First-principles data

r2SCAN meta-GGA predicts that NiRhGe (space group Pnma) has a CIELAB lightness L* of 75, a CIELAB a* of 4, a yellowness (b*) of 0.00 and a C* value in CIELAB color space of 4. r2SCAN meta-GGA predicts that Zn9Ni2Y (space group I41/amd) has a CIELAB lightness L* of 80, a CIELAB a* of 3, a yellowness (b*) of -2 and a C* value in CIELAB color space of 4. r2SCAN meta-GGA gives PtYP (space group P63/mmc) a CIELAB lightness L* of 66, a CIELAB a* of 3, a yellowness (b*) of 2 and a C* value in CIELAB color space of 4. r2SCAN meta-GGA gives CoTiZr4 (space group P4/mcc) a CIELAB lightness L* of 80, a CIELAB a* of 2, a yellowness (b*) of 0.00 and a C* value in CIELAB color space of 2. r2SCAN meta-GGA gives GaCuPdSr (space group R3m) a CIELAB lightness L* of 81, a CIELAB a* of 8, a yellowness (b*) of 10 and a C* value in CIELAB color space of 13. r2SCAN meta-GGA gives Ti3CTe (space group Cmcm) a CIELAB lightness L* of 74, a CIELAB a* of 2, a yellowness (b*) of 4 and a C* value in CIELAB color space of 5. r²SCAN+rVV10 predicts that CaBi3 (space group Cmcm) has a CIELAB lightness L* of 89, a CIELAB a* of -1, a yellowness (b*) of 10 and a C* value in CIELAB color space of 10. r2SCAN meta-GGA gives W2V3Nb2 (space group C2/m) a CIELAB lightness L* of 81, a CIELAB a* of 0.00, a yellowness (b*) of 3 and a C* value in CIELAB color space of 3.